{"compound": "Co", "space_group": "P6/mmm, hexagonal", "system": "(0001) surface plane, t_film = 4.0 Å", "method": "optPBE-vdW", "magnetic moment per atom [μB/atom]": 1.8}
{"compound": "Ni2WTiSi2", "space_group": "P21/m, monoclinic", "method": "GGA-PBEsol", "volume [Å3/atom]": 13}